[DFT (r2SCAN)] F6Li2Pd (space group P4_2/mnm): optical dielectric constant = 2.79, ε_ionic = 3.39, refractive index n = 1.67, birefringence = 0.077, electronic zero-frequency reflectivity R(0) = 0.063, electronic part of the polarisability (αel) = 8.55 Å³ per formula unit
[r2SCAN and r2SCAN+rVV10] ZnInGaTe2Se2 (space group P1): optical dielectric constant = 7.80, ε_ionic = 3.10, refractive index n = 2.79, birefringence = 0.099, electronic zero-frequency reflectivity R(0) = 0.224, electronic part of the polarisability (αel) = 33.3 Å³ per formula unit
[hybrid DFT (HSE06)] Sr2HoNbO6 (space group P21/c): optical dielectric constant = 4.02, refractive index n = 2.01, birefringence = 0.009, electronic zero-frequency reflectivity R(0) = 0.112, electronic part of the polarisability (αel) = 16.8 Å³ per formula unit
[hybrid DFT (HSE06)] Au2BaS2 (space group I4_1/amd): optical dielectric constant = 5.57, refractive index n = 2.36, birefringence = 0.014, electronic zero-frequency reflectivity R(0) = 0.164, electronic part of the polarisability (αel) = 19.0 Å³ per formula unit
[hybrid DFT (HSE06)] magnesium niobate (MgNb2O6) (space group Pbcn): optical dielectric constant = 4.31, refractive index n = 2.08, birefringence = 0.172, electronic zero-frequency reflectivity R(0) = 0.122, electronic part of the polarisability (αel) = 12.8 Å³ per formula unit
[r2SCAN+rVV10 and PBEsol+U] NiGa2S4 (space group P-3m1): optical dielectric constant = 6.84, ε_ionic = 2.41, refractive index n = 2.61, birefringence = 0.223, electronic zero-frequency reflectivity R(0) = 0.200, electronic part of the polarisability (αel) = 21.4 Å³ per formula unit
[DFT (r2SCAN)] magnesite (MgCO3) (space group R-3c): optical dielectric constant = 2.66, ε_ionic = 3.86, refractive index n = 1.63, birefringence = 0.177, electronic zero-frequency reflectivity R(0) = 0.058, electronic part of the polarisability (αel) = 3.95 Å³ per formula unit; vs measured: refractive index = 1.65 (magnesite, orientation-averaged, visible, relative to air), size of the birefringence = 0.191 (magnesite, at 589 nm, uniaxial negative)
[r2SCAN and r2SCAN+rVV10] NbOCl3 (space group P-421m): optical dielectric constant = 3.85, ε_ionic = 3.09, refractive index n = 1.96, birefringence = 0.086, electronic zero-frequency reflectivity R(0) = 0.106, electronic part of the polarisability (αel) = 13.3 Å³ per formula unit
[hybrid DFT (HSE06)] Sr2MnAs2 (space group Ibam): optical dielectric constant = 7.91, refractive index n = 2.81, birefringence = 0.193, electronic zero-frequency reflectivity R(0) = 0.226, electronic part of the polarisability (αel) = 22.4 Å³ per formula unit
[hybrid DFT (HSE06)] Cl18Nb6Rb2V (space group R-3): optical dielectric constant = 4.44, refractive index n = 2.11, birefringence = 0.004, electronic zero-frequency reflectivity R(0) = 0.127, electronic part of the polarisability (αel) = 80.1 Å³ per formula unit
[hybrid DFT (HSE06)] Cr5RbS8 (space group C2/m): optical dielectric constant = 7.63, refractive index n = 2.76, birefringence = 0.331, electronic zero-frequency reflectivity R(0) = 0.219, electronic part of the polarisability (αel) = 43.6 Å³ per formula unit
[hybrid DFT (HSE06)] hexagonal gadolinium hydroxide: optical dielectric constant = 3.08, refractive index n = 1.75, birefringence = 0.053, electronic zero-frequency reflectivity R(0) = 0.075, electronic part of the polarisability (αel) = 6.13 Å³ per formula unit
[hybrid DFT (HSE06)] CoMoO6Te (space group P2_12_12): optical dielectric constant = 4.43, refractive index n = 2.11, birefringence = 0.247, electronic zero-frequency reflectivity R(0) = 0.127, electronic part of the polarisability (αel) = 14.7 Å³ per formula unit
[r2SCAN+U and HSE06] AsNiO4 (space group I4_1md): optical dielectric constant = 8.28, ε_ionic = 12.8, refractive index n = 2.88, birefringence = 0.641, electronic zero-frequency reflectivity R(0) = 0.234, electronic part of the polarisability (αel) = 9.48 Å³ per formula unit
[r2SCAN+U and HSE06] CaNiO12P4 (space group C2/c): optical dielectric constant = 2.52, ε_ionic = 2.90, refractive index n = 1.59, birefringence = 0.026, electronic zero-frequency reflectivity R(0) = 0.052, electronic part of the polarisability (αel) = 18.3 Å³ per formula unit
[hybrid DFT (HSE06)] CdSe2Zn (space group P-4m2): optical dielectric constant = 6.09, refractive index n = 2.47, birefringence = 0.014, electronic zero-frequency reflectivity R(0) = 0.179, electronic part of the polarisability (αel) = 15.2 Å³ per formula unit
[hybrid DFT (HSE06)] AlInO6W (space group P-31c): optical dielectric constant = 4.33, refractive index n = 2.08, birefringence = 0.105, electronic zero-frequency reflectivity R(0) = 0.123, electronic part of the polarisability (αel) = 12.4 Å³ per formula unit
[hybrid DFT (HSE06)] AgS2Tm (space group I4_1md): optical dielectric constant = 6.40, refractive index n = 2.53, birefringence = 0.115, electronic zero-frequency reflectivity R(0) = 0.188, electronic part of the polarisability (αel) = 13.1 Å³ per formula unit
[hybrid DFT (HSE06)] CsBeAsO4 (space group Pna21): optical dielectric constant = 2.69, refractive index n = 1.64, birefringence = 0.009, electronic zero-frequency reflectivity R(0) = 0.059, electronic part of the polarisability (αel) = 9.26 Å³ per formula unit
[hybrid DFT (HSE06)] yttrium zirconate (Y2Zr2O7) (space group C2/m): optical dielectric constant = 3.35, refractive index n = 1.83, birefringence = 0.058, electronic zero-frequency reflectivity R(0) = 0.086, electronic part of the polarisability (αel) = 18.8 Å³ per formula unit
[hybrid DFT (HSE06)] Cs2KMn3F12 (space group C2/c): optical dielectric constant = 2.28, refractive index n = 1.51, birefringence = 0.024, electronic zero-frequency reflectivity R(0) = 0.041, electronic part of the polarisability (αel) = 21.3 Å³ per formula unit
[r2SCAN and r2SCAN+rVV10] cubic CsSrCl3 (space group Pm-3m): optical dielectric constant = 2.48, refractive index n = 1.58, birefringence = 0.000, electronic zero-frequency reflectivity R(0) = 0.050, electronic part of the polarisability (αel) = 14.0 Å³ per formula unit, frequency of the highest polar LO mode = 290 cm⁻¹
[hybrid DFT (HSE06)] Bi2CrO6 (space group Aea2): optical dielectric constant = 5.85, refractive index n = 2.42, birefringence = 0.097, electronic zero-frequency reflectivity R(0) = 0.172, electronic part of the polarisability (αel) = 18.4 Å³ per formula unit
[r2SCAN and r2SCAN+rVV10] C2H3CuN4 (space group P2_1/c): optical dielectric constant = 3.59, ε_ionic = 0.83, refractive index n = 1.90, birefringence = 0.297, electronic zero-frequency reflectivity R(0) = 0.096, electronic part of the polarisability (αel) = 10.0 Å³ per formula unit